A P_{S} center in KN2O2SF5 (#11) (1 in 4) was studied in r2SCAN+D3(BJ), where its net spin moment of the cell equals 1 μB and its largest spin moment on one atom equals 0.363 μB.

In substituting for Si in CsSiP2O7F (P21) (1 in 4) was studied in r2SCAN+rVV10, where its net spin moment of the cell equals 1 μB and its largest spin moment on one atom equals 0.138 μB.

Within DFT (r2SCAN), a Sc_{W} center in wolframite-type magnesium wolframate (#13) (1 in 4) is found to have a net spin moment of the cell of 3.001 μB and a largest spin moment on one atom of 0.687 μB.

A neutral H_{i} center in Y2MnNiO6 (#12) (40-atom cell) was studied in DFT (r2SCAN), where its net spin moment of the cell equals 21 μB and its largest spin moment on one atom equals 2.751 μB.